HfNb₆Mo₅ (P4/mmm, No. 123) was studied in r2SCAN meta-GGA, where its minimum over directions of the r2SCAN phonon-limited resistivity ρ at 300 K equals 16.84 μΩ cm, its r2SCAN electrical resistivity anisotropy ratio (max/min) equals 2.28, its ρph(77 K) from Ziman's formula with r2SCAN equals 3.19 μΩ cm, its r2SCAN phonon-limited TCR at 300 K equals 0.362 % per K, its r2SCAN Drude scattering time τ at 300 K equals 6.8 fs and its r2SCAN plasma frequency equals 5.90 eV.
Within r2SCAN meta-GGA, Ni5Cu2Be5Zn2 (P4/mmm) is found to have a minimum over directions of the r2SCAN phonon-limited resistivity ρ at 300 K of 5.86 μΩ cm, a r2SCAN electrical resistivity anisotropy ratio (max/min) of 1.23, a phonon contribution to the electrical resistivity at 77 K (Ziman formula) of 0.68 μΩ cm, a r2SCAN phonon-limited TCR at 300 K of 0.412 % per K, a r2SCAN Drude scattering time τ at 300 K of 24.1 fs and a r2SCAN plasma frequency of 5.70 eV.
Pd₂Cu₃ (I4/mmm, No. 139) was studied in r2SCAN meta-GGA, where its minimum over directions of the r2SCAN phonon-limited resistivity ρ at 300 K equals 2.23 μΩ cm, its r2SCAN electrical resistivity anisotropy ratio (max/min) equals 1.05, its ρph(77 K) from Ziman's formula with r2SCAN equals 0.40 μΩ cm, its r2SCAN phonon-limited TCR at 300 K equals 0.357 % per K, its r2SCAN Drude scattering time τ at 300 K equals 54.8 fs and its r2SCAN plasma frequency equals 6.22 eV.
Hf₅Mo₉N₅ (P4/mmm, No. 123) was studied in r2SCAN meta-GGA, where its minimum over directions of the r2SCAN phonon-limited resistivity ρ at 300 K equals 17.26 μΩ cm, its r2SCAN electrical resistivity anisotropy ratio (max/min) equals 17.89, its ρph(77 K) from Ziman's formula with r2SCAN equals 3.26 μΩ cm, its r2SCAN phonon-limited TCR at 300 K equals 0.399 % per K, its r2SCAN Drude scattering time τ at 300 K equals 8.8 fs and its r2SCAN plasma frequency equals 4.70 eV.
YPt₃B (P4mm, No. 99) was studied in r2SCAN meta-GGA, where its minimum over directions of the r2SCAN phonon-limited resistivity ρ at 300 K equals 8.12 μΩ cm, its r2SCAN electrical resistivity anisotropy ratio (max/min) equals 1.26, its ρph(77 K) from Ziman's formula with r2SCAN equals 1.64 μΩ cm, its r2SCAN phonon-limited TCR at 300 K equals 0.378 % per K, its Drude relaxation time at 300 K equals 28.8 fs and its r2SCAN plasma frequency equals 4.25 eV.
Within r2SCAN meta-GGA, Zr₂TaBeB₅ (P3m1, No. 156) is found to have a minimum over directions of the r2SCAN phonon-limited resistivity ρ at 300 K of 7.68 μΩ cm, a r2SCAN electrical resistivity anisotropy ratio (max/min) of 1.48, a ρph(77 K) from Ziman's formula with r2SCAN of 0.56 μΩ cm, a r2SCAN phonon-limited TCR at 300 K of 0.507 % per K, a r2SCAN Drude scattering time τ at 300 K of 43.9 fs and a r2SCAN plasma frequency of 3.60 eV.
PrNi₅P₂ (Immm, No. 71) was studied in r2SCAN meta-GGA, where its minimum over directions of the r2SCAN phonon-limited resistivity ρ at 300 K equals 44.89 μΩ cm.
Within r2SCAN meta-GGA, ScTi₂B₄C (R3̄m, No. 166) is found to have a minimum over directions of the r2SCAN phonon-limited resistivity ρ at 300 K of 9.03 μΩ cm, a r2SCAN electrical resistivity anisotropy ratio (max/min) of 1.27, a ρph(77 K) from Ziman's formula with r2SCAN of 0.23 μΩ cm, a r2SCAN phonon-limited TCR at 300 K of 0.563 % per K, a Drude relaxation time at 300 K of 27.3 fs and a r2SCAN plasma frequency of 4.29 eV.